PBEsol gives Ag2Si3 (space group P63/mmc, no. 194) (fixed Ag2Ge3 cell) an average nearest-neighbour interatomic distance of 2.602 angstrom and a first-shell ⟨d⟩ at the Si site of 2.712 angstrom. r2SCAN predicts that HfV3C3Si (space group R3m, no. 160) (fixed HfTa3C3Si cell) has an average nearest-neighbour interatomic distance of 2.213 angstrom and a first-shell ⟨d⟩ at the V site of 2.135 angstrom. r2SCAN predicts that Mn2IrRu2PtAl2 (space group P-4m2, no. 115) (fixed Mn2IrCo2PtAl2 cell) has an average nearest-neighbour interatomic distance of 2.558 angstrom and an average of the 8 shortest interatomic distances from the Ru site of 2.563 angstrom. r2SCAN predicts that Pd5ZnBi (space group P4/mmm, no. 123) ((001) plane strained biaxially by +3%, remaining dimensions unchanged) has an average nearest-neighbour interatomic distance of 2.775 angstrom, a shortest bond length from Zn to its first coordination sphere of 2.765 angstrom and a largest Zn–ligand distance in the first coordination shell of 2.874 angstrom. PBEsol predicts that Zn3PbTe4 (space group P-43m, no. 215) (fixed Cd3PbTe4 cell) has an average nearest-neighbour interatomic distance of 2.859 angstrom and an average of the 4 shortest interatomic distances from the Zn site of 2.816 angstrom. r2SCAN gives Ca2Pd2Zn (space group Immm, no. 71) (sheared by +1.8% between the [010] and [100] axes) an average nearest-neighbour interatomic distance of 2.743 angstrom, a shortest bond length from Ca to its first coordination sphere of 3.012 angstrom and a largest Ca–ligand distance in the first coordination shell of 3.707 angstrom. PBEsol gives Mn2C (space group Pnnm, no. 58) (+1.6% uniaxial deformation along [010], cell otherwise fixed) an average nearest-neighbour interatomic distance of 1.918 angstrom, a shortest bond length from C to its first coordination sphere of 1.918 angstrom and a largest C–ligand distance in the first coordination shell of 1.946 angstrom. r2SCAN gives Hf5MoCo4 (space group P4/mmm, no. 123) (sheared by +3% between the [100] and [001] axes) an average nearest-neighbour interatomic distance of 2.731 angstrom, a shortest bond length from Hf to its first coordination sphere of 2.704 angstrom and a largest Hf–ligand distance in the first coordination shell of 3.368 angstrom.